First-principles data

## Rh<sub>4</sub>Ga<sub>3</sub>Sn<sub>2</sub> (space group R-3m)
DFT (PBEsol) results
density: 9.98 g/cm³
states at Fermi level: 0.16 per eV per atom

## LiBaNiGe (space group P2<sub>1</sub>/m)
DFT (PBE) results
density: 4.89 g/cm³
energy above competing phases: 15 meV/atom
cohesive energy: 3.37 eV/atom
states at Fermi level: 0.63 per eV per atom

## La<sub>2</sub>Ni<sub>2</sub>In (space group Cmmm)
DFT (PBE) results
density: 7.23 g/cm³
energy above competing phases: -30 meV/atom
cohesive energy: 4.52 eV/atom
states at Fermi level: 0.71 per eV per atom

## AlGe<sub>6</sub>VO<sub>16</sub> (space group Pmmm)
r²SCAN+rVV10 results
density: 5.76 g/cm³
cohesive energy: 5.41 eV/atom